Relaxed structures from a DFT study of the aqueous cleavage of the B-O bond of B(OH)2-OSi(OH)3 (a cluster model of borosilicate glass) by HF2⁻; 1 further explicit water

They can include metastable forms and fragments. Learned potentials proposed many of the starting structures.

The reactants' complex (1 B, 2 F, 8 H, 7 O and 1 Si atoms, charge -1, singlet), relaxed in B3LYP-D4 in a continuum of water:
19
pbc="F F F"
O 1.566 -1.544 -0.271
Si 1.037 -0.341 -1.231
O 1.595 -0.755 -2.712
O 1.613 1.135 -0.856
O -0.594 -0.265 -1.231
B -1.799 -0.58 -0.657
O -2.96 -0.338 -1.357
O -1.948 -1.121 0.584
F 0.611 0.478 3.11
F 0.252 -1.508 1.979
O 0.382 2.373 1.177
H 1.148 -1.602 0.627
H 1.533 -0.105 -3.427
H 1.159 1.629 -0.119
H -2.792 0.038 -2.234
H -1.116 -1.276 1.094
H 0.455 -0.432 2.612
H 0.421 1.726 1.916
H -0.564 2.488 0.995

The products' complex (1 B, 2 F, 8 H, 7 O and 1 Si atoms, charge -1, singlet), relaxed in B3LYP-D4 in a continuum of water:
19
pbc="F F F"
O -0.152 0.923 -2.375
Si -0.885 1.478 -1.023
O -1.686 2.8 -1.574
O 0.189 1.923 0.127
O -1.95 0.4 -0.41
B 0.335 -1.314 1.718
O 1.031 -0.046 1.722
O -1.086 -1.043 1.67
F 0.678 -2.11 2.854
F 0.74 -2.112 0.563
O 1.549 -1.119 -1.866
H 2.46 -0.805 -1.763
H -2.267 3.264 -0.954
H 0.528 1.211 0.737
H 1.99 -0.163 1.689
H -1.604 -1.857 1.74
H -1.658 -0.152 0.368
H 0.491 0.179 -2.241
H 1.297 -1.457 -0.981

An intermediate (1 B, 2 F, 8 H, 7 O and 1 Si atoms, charge -1, singlet), relaxed in B3LYP-D4 in a continuum of water:
19
pbc="F F F"
O -1.85 2.117 -1.16
Si -1.069 0.693 -0.898
O -2.011 -0.374 -0.077
O -0.758 0.039 -2.366
O 0.256 1.089 -0.07
B 1.163 0.426 0.841
O 0.689 0.542 2.269
O 1.28 -0.984 0.521
F 2.431 1.092 0.783
F -1.518 -0.259 2.581
O 1.021 -1.979 -1.975
H -2.673 2.096 -1.671
H -1.957 -0.355 0.904
H -0.139 -0.736 -2.356
H 0.734 1.458 2.584
H 1.848 -1.455 1.147
H -0.514 0.107 2.47
H 1.843 -1.854 -2.473
H 1.224 -1.664 -1.055
